Calculated properties

We ran ωB97X-D3(BJ) on the saddle point for the gas-phase MoO(CH$_3$O)$_3$Cl + CH$_3$OH → MoO(CH$_3$O)$_4$ + HCl protonolysis reaction (singlet path) and found that its length of the developing hydrogen–chlorine bond is 1.41 angstrom and its Mayer bond order (MBO) of the H–Cl bond being formed is 0.72.
We ran PW6B95-D3(BJ)//ωB97X-D3(BJ) on gas-phase HI activation by CoCl$_2$ through oxidative addition to yield CoHCl$_2$I (remark: the same calculation in ωB97M-V missed its lab check on transition metals' reaction enthalpies; spin-contaminated; a species has a lower, rearranged form) and found that its enthalpy change from reactants to products at 298 K is 134.7 kJ/mol.
When the etch step (*Ge)2GeF2 + F(g) → (*Ge)GeF3 + *Ge• (F• breaking the Ge-Ge back bond; once the site has reacted with 1 HF) on H-terminated Ge(100)-(2×1), one H per dimer atom (1.28 nm² cell) is calculated with r2SCAN+rVV10 (remark: not checked against measurements; its electronic state is in doubt), the ΔE$_{rxn}$ (separated reactants → product) is -3.20 eV.
We ran harmonic transition-state theory on RPBE//rev-vdW-DF2 on the reaction Al(CH$_3$)$_3$F* → Al(CH$_3$)$_3$* + F* on Al-terminated D023-ZrAl$_3$(110) and found that its log10 of the rate constant of the forward reaction in s⁻¹ at 200 °C is -1.0, its log10 of the rate constant of the forward reaction in s⁻¹ at 300 °C is 1.3, its log10 of the rate constant of the forward reaction in s⁻¹ at 400 °C is 3.0 and its 300 °C reverse rate constant per site at unit coverages, log10(k/s⁻¹) is 1.0.
When S$_\text{O}$-Si$_\text{Hf}$ in m-HfO$_2$ (charge +1, spin 1/2, on the O site with 4 Hf at a mean 2.20 Å, about C1 symmetry, nucleus: Hf with 6 O at 1.99 to 2.22 Å and 1 S at 2.57 Å, 2.57 Å from the atom with the most spin) is calculated with r2SCAN on HSE06 geometries (remark: this charge is never the stable one; the isotropic part lacks core polarization), the isotropic hyperfine coupling constant of ¹⁷⁷Hf is 5.75 MHz and the axial part (A∥ − A$_{iso}$)/2 of the ¹⁷⁷Hf hyperfine tensor is 4.40 MHz.
We ran r2SCAN+rVV10 on Ta(NMe2)5 adsorbed on fluorinated rutile SnO2(110), with 4.7 terminal F and 4.7 bridging F per nm² (coverage 0.78 per nm², intact) (remark: the gap nearly closes, so it's sensitive to the cell and method) and found that its dispersion component of the adsorption energy from the nonlocal correlation functional is -0.64 eV.
When gaseous SiMe2(SH) (name: dimethyl(sulfanyl)silicon) is calculated with G0W0@ωB97X-D3(BJ)//ωB97X-D3(BJ) (remark: not checked against measurements), the vertical ionization energy from occupied level 1 (counted from the HOMO, degenerate levels as one) is 7.7 eV, the vertical ionization energy from occupied level 2 (counted from the HOMO, degenerate levels as one) is 9.8 eV, the vertical ionization energy from occupied level 3 (counted from the HOMO, degenerate levels as one) is 10.2 eV, the vertical ionization energy from occupied level 4 (counted from the HOMO, degenerate levels as one) is 11.1 eV, the vertical ionization energy from occupied level 5 (counted from the HOMO, degenerate levels as one) is 11.5 eV and the vertical ionization energy from occupied level 6 (counted from the HOMO, degenerate levels as one) is 11.5 eV.
We ran rev-vdW-DF2 on an ordered monolayer of the aminosilane C12H29NSi (O-H* + R-SiMe2(NMe2) → O-SiMe2R* + HNMe2, R = octyl) on hydroxylated α-Al$_2$O$_3$(1$\bar{1}$02) with terminal and bridging OH densities of 4.1 and 4.1 nm⁻² respectively (2.74 molecules per nm², 2 per cell) (remark: this kind of calculation missed its lab check; such changes were mostly too negative) and found that its surface-dipole contribution to the work function change on coating (vacuum-level step, no band bending) is 0.18 eV.
We ran PBEsol + harmonic transition-state theory on rescaled r2SCAN geometries and vibrations on Br$_\text{i}$ migration in IrSi (Pnma, orthorhombic) (at rest Br takes a site of Si and pushes that atom out, in the slowest direction, along [001]) (remark: not checked against measurements; the lowest interstitial has a host atom off its site, which may take a high barrier to reach; the small cell strains the interstitial, raising its energy; the small cell strains the saddle, raising its energy; most of the impurity would be trapped at vacancies, so a measured diffusivity would be lower) and found that its log₁₀ D (D in m²/s) at 100 °C is -29.8, its log₁₀ D (D in m²/s) at 400 °C is -19.7, its log₁₀ D (D in m²/s) at 800 °C is -15.1, its diffusion activation energy Q (from the slope of the Arrhenius plot at 400 °C) is 1.66 eV and its log₁₀ of the diffusivity prefactor in m²/s at 400 °C is -7.3.
When the gas-phase protonolysis Hf(N(CH$_3$)$_2$)4 + N$_2$H$_4$ → Hf(N(CH$_3$)$_2$)3(NH$_2$NH) + HN(CH$_3$)$_2$ is calculated with transition-state theory with Eckart tunneling on PW6B95-D3(BJ)//ωB97X-D3(BJ) (remark: the same calculation in ωB97M-V missed its lab check on rates; overstated, as the saddle lies below the reactants), the log10 k$_{HPL}$ at 100 °C (k in cm³/molecule/s) is -14.0, the log10 k$_{HPL}$ at 200 °C (k in cm³/molecule/s) is -14.3, the log10 k$_{HPL}$ at 300 °C (k in cm³/molecule/s) is -14.4 and the log10 k$_{HPL}$ at 400 °C (k in cm³/molecule/s) is -14.4.
We ran rev-vdW-DF2 on CHCHCCHCCH on Ir(100) and found that its closest C(ads)–Ir(surf) contact is 2.00 angstrom and its longest carbon-carbon bond length in the adsorbate is 1.50 angstrom.
When the band of the bend of OH bonded to Ga and In (one mode per cell) at the reacting site before the step O-H* + O-Si(SiCl3)Cl2* → (O)2Si(SiCl3)Cl* + HCl (earlier: Si2Cl6 binds at O-H and loses Cl as HCl; SiCl3 = trichlorosilyl) on amorphous InGaZnO$_4$ slab bearing 6.9 OH per square nanometer of surface (1.2 nm² cell) is calculated with PBEsol (remark: not checked against measurements; one small patch, and a learned potential made the glass), the infrared band strength per cell for out-of-plane polarisation is 0.3 km/mol.
We ran r2SCAN on chromium diffusion via vacancies in NbSi$_2$ (P6$_2$22, hexagonal) (on Nb's site, paired with a vacancy of Nb, rich limits set by the pure elements or spontaneous vacancies, ignoring other compounds) (remark: this method missed its lab check; an upper bound; diffusion in real samples may be far faster) and found that its Nb-rich activation energy for diffusion via equilibrium vacancies is 8.71 eV and its Si-rich activation energy for diffusion via equilibrium vacancies is 7.11 eV.
When an unsupported (110) slab of rutile TiO$_2$ (space group P42/mnm) containing 6 cation layers (2×1 cell, bare, doped with 2 Y for Ti and 1 O vacancy per 38 Å² cell, dopants in the second cation layer) is calculated with PBEsol on r2SCAN+rVV10 geometries (remark: the same calculation in r2SCAN+rVV10 missed its lab check), the dopant segregation energy E$_{seg}$ referenced to the film's middle layers (negative when segregation is favoured) is -0.229 eV per Y.
We ran HSE06 on a near-interface O vacancy with incorporated S in the Si$_4$O$_5$N$_2$/Si(001) stack (0.3 Å into the amorphous Si4O5N2 from interface 1) (remark: one site in one model; not checked against measurements) and found that its passivation reaction energy (negative if exothermic) exchanging atoms with orthorhombic S8 (Fermi level at mid-gap of Si) is -0.99 eV and its reaction energy for defect + H$_2$S → passivated defect + H$_2$ (negative if exothermic), Fermi level at midgap of Si is -0.56 eV.
When gaseous InMe3(PMe3) (name: trimethyl(trimethylphosphine)indium) is calculated with binary-encounter-Bethe (BEB) theory on G0W0 levels//ωB97X-D3(BJ) (remark: not checked against measurements), the electron-impact TICS at 70 eV is 28.8 Å², the electron-impact TICS at 100 eV is 27.6 Å², the electron-impact TICS at 200 eV is 21.6 Å², the electron-impact TICS at 500 eV is 12.6 Å² and the electron-impact TICS at 1000 eV is 7.65 Å².
We ran optB88-vdW//rev-vdW-DF2 on the reaction OH* → H* + O* on Ni-terminated δ-Ni2Si(100) (axes b < a < c) precovered with 13.4 Si per nm² (1.05 nm² cell) (remark: the same calculation in rev-vdW-DF2 missed its lab check on clean surfaces' barriers; the barrier may be too high, as the path starts above the reactants' lowest state) and found that its coverage-induced shift of the transition-state energy from its clean-surface value, both relative to the gas phase is -1.08 eV.
When the reaction WO2F2* → WO2F* + F* on Si-terminated tetragonal WSi2(112) precovered with 4.8 O per nm² (1.24 nm² cell) is calculated with r2SCAN+rVV10//rev-vdW-DF2 (remark: the same calculation in rev-vdW-DF2 missed its lab check on clean surfaces' barriers; the surface itself rearranges; the barrier may be too high, as the path starts above the reactants' lowest state; the saddle has no imaginary mode on a rigid slab), the reaction barrier measured from the adsorbed reactant is 0.55 eV and the activation barrier for the back reaction starting from separately adsorbed products is 1.08 eV.
We ran ωB97M-V//ωB97X-D3(BJ) on the gas-phase reactant complex of Al(N(CH$_3$)$_2$)3 + CH$_3$SH -> Al(N(CH$_3$)$_2$)2(CH$_3$S) + HN(CH$_3$)$_2$ (protolysis) (singlet) (remark: not checked against measurements) and found that its H − H(separated reactants) at 298 K is -43.5 kJ/mol.
We ran ωB97M-V/C-PCM//B3LYP-D4 on the aqueous oxidation of the Si-Si bond of SiF3-Si(SiH3)(GeH3)2 (a cluster model of SiGe) by H2O2 (3 further explicit waters, etchant at 1 mol/L, multistep oxidation) (remark: this method missed its lab check; the change with temperature is unreliable) and found that its per-bond log10 TST rate (rate in s⁻¹) for 1 M etchant at T = 80 °C is -0.1.
We ran TASK on an O vacancy with added 2 H near the interface of monoclinic HfO2(001) on amorphous SiO2 (0.2 Å into the monoclinic HfO2 from interface 1) (remark: one site in one model; a nearby site is lower; a lower state of another sort isn't counted; includes a wider rearrangement of the stack; the same calculation in HSE06 missed its lab check) and found that its defect level (+2/0) measured from the valence band edge of monoclinic HfO$_2$ is 3.27 eV.
We ran ωB97M-V//ωB97X-D3(BJ) on gaseous La(SiMe3)Cl2 (name: dichloro(trimethylsilyl)lanthanum) and found that its Si 3p weight in the hole orbital created by vertical ionization is 46 %, its La 5d weight in the hole orbital created by vertical ionization is 17 %, its C 2p weight in the hole orbital created by vertical ionization is 10 %, its Si 3s weight in the hole orbital created by vertical ionization is 8 %, its H 1s weight in the hole orbital created by vertical ionization is 6 % and its La 6s weight in the hole orbital created by vertical ionization is 4 %.
We ran LAK on r2SCAN+rVV10 geometries on γ-InSe (R3m) with As on 2% of the Se sites (3.4×10²⁰ cm⁻³) (bulk layered crystal, periodic array of neutral dopants, site beside 3 In (in its layer's lower half, along z), at the undoped r2SCAN+rVV10 lattice, site symmetry 3m, no spin-orbit coupling) (remark: not checked against measurements; another form is close in energy, and other methods may prefer it) and found that its energy of the VBM above the Fermi level for the undoped host at the same hole concentration, assuming rigid bands is 0.237 eV and its rigid-band density of states at the Fermi level of the undoped host at the same hole concentration is 2.4e+21 per eV per cm³.
When a free-standing (100) film of 6 cation layers cut from β (C2/m) Ga2O3 (indexed on a 12.2 × 3.0 × 5.8 Å cell, 2×1 cell, bare, doped with 1 In for Ga per 35 Å² cell, dopants in the outermost cation layer) is calculated with LDA on r2SCAN+rVV10 geometries (remark: not checked against measurements), the solution energy (taking up bixbyite In2O3 and giving off β-Ga2O3) is -0.101 eV per In and the Δ(E$_{vac}$,near − E$_{vac}$,far) on doping (faces near to and far from the dopants) is -0.25 eV.